Computed values

- single Ru adatom on the Co(0001) surface alloy with 25 at.% Ge in the outermost layer: RPBE (remark: functionals disagree on its spin; the added element's arrangement is assumed) distance to the nearest Co atom (at its lowest site) 2.39 Å, height above the clean surface's outermost atom (at its lowest site) 1.57 Å, Bader charge (at its lowest site) -0.05 e, magnitude of its Hirshfeld spin moment (at its lowest site) 2.30 μB